- cubic Rh2TaGa(211) surface (Fm-3m, cubic): r²SCAN work function 4.26 eV
- orthorhombic Y5HfRh6(123) surface (Immm, orthorhombic): r²SCAN work function 3.64 eV
- orthorhombic ZrTi(100) surface (Pmma, orthorhombic): r²SCAN work function 4.30 eV
- orthorhombic BaIrO2(010) surface (Cmcm, orthorhombic): r²SCAN work function 1.94 eV